PBEsol predicts that TaS₄ (P4/mcc) has a computed band gap of 0.00 eV.

HSE06 gives HfZnN₂ (R3̄m) a computed band gap of 2.59 eV.

LAK gives Ag2AlIn (R3m) a computed band gap of 0.00 eV.

r2SCAN gives Cd₄ZnS₂Te₃ (R3m) a computed band gap of 0.53 eV.